Computed values

formula  space group  method  theoretical widest band gap in the vicinity of the Fermi level [eV]  theoretical E_LUMO − E_HOMO [eV]
Ca2MgAsSb  Cmc21  HSE06  1.659  1.659
Ba2TlNbO6  R-3  r²SCANh  3.526  3.526